{"formula": "aqueous [Zr(O2)2(H2O)4]", "case": "distorted dodecahedral, singlet, ligand bound by 4 O; ligand, in any protonation state: peroxide", "xc": "B3LYP-D4/C-PCM with no outer waters", "highest harmonic wavenumber [cm-1]": 3825}
{"formula": "[Ga(C6H4O2)(OH)(H2O)3] in water", "case": "octahedral, singlet, ligand bound by 2 phenolic O; ligand, in any protonation state: catecholate", "xc": "B3LYP-D4/C-PCM with no outer waters", "highest harmonic wavenumber [cm-1]": 3824}
{"formula": "aqueous [Bi(NH3)3(H2O)3]³⁺", "case": "roughly octahedral, singlet", "xc": "B3LYP-D4/C-PCM with no outer waters", "highest harmonic wavenumber [cm-1]": 3823}
{"formula": "[PdCl3(H2O)]⁻ dissolved in water", "case": "square planar, S = 0", "xc": "B3LYP-D4/C-PCM with no outer waters", "highest harmonic wavenumber [cm-1]": 3787}
{"formula": "[Ge(C3H2O4)(OH)3(H2O)]⁻ dissolved in water", "case": "distorted octahedral, singlet, ligand bound by 2 carboxyl O; ligand, in any protonation state: malonate", "xc": "B3LYP-D4/C-PCM with no outer waters", "highest harmonic wavenumber [cm-1]": 3822}
{"formula": "aqueous [Ta(C5HF6O2)(OH)4]", "case": "distorted octahedral, singlet, ligand bound by 2 carbonyl O; ligand, in any protonation state: hexafluoroacetylacetonate", "xc": "B3LYP-D4/C-PCM with no outer waters", "highest harmonic wavenumber [cm-1]": 3824}
{"formula": "aqueous [Cu(C3H4N2)(OH)(H2O)3]⁺", "case": "square pyramidal, doublet, ligand bound by 1 ring N, protonated at ring N; ligand, in any protonation state: imidazole", "xc": "B3LYP-D4/C-PCM with no outer waters", "highest harmonic wavenumber [cm-1]": 3841}
{"formula": "[B(C2H4NO2)(OH)3]⁻ dissolved in water", "case": "tetrahedral, singlet, ligand bound by 1 amine N; ligand, in any protonation state: glycinate", "xc": "B3LYP-D4/C-PCM with no outer waters", "highest harmonic wavenumber [cm-1]": 3821}
{"formula": "[Cu(NH3)2(OH)(H2O)2]⁺(aq)", "case": "square pyramidal, doublet", "xc": "B3LYP-D4/C-PCM with no outer waters", "highest harmonic wavenumber [cm-1]": 3843}
{"formula": "aqueous [Co(H2O2)(O2)(H2O)4]⁺", "case": "octahedral, quintet, ligand bound by 1 O and 1 OH, protonated at O and coordinated O; ligand, in any protonation state: peroxide", "xc": "B3LYP-D4/C-PCM with no outer waters", "remark": "a ligand is largely a radical, so the oxidation state is only formal", "highest harmonic wavenumber [cm-1]": 3824}
{"formula": "[Zr(H2PO2)(OH)3(H2O)2] in water", "case": "distorted octahedral, singlet, ligand bound by 1 O; ligand, in any protonation state: hypophosphite", "xc": "B3LYP-D4/C-PCM with no outer waters", "highest harmonic wavenumber [cm-1]": 3841}
{"formula": "In(C2H3N3)(OH)(H2O)4²⁺ (aq)", "case": "octahedral, singlet, ligand bound by 1 ring N, protonated at ring N; ligand, in any protonation state: 1,2,3-triazole", "xc": "B3LYP-D4/C-PCM with no outer waters", "highest harmonic wavenumber [cm-1]": 3806}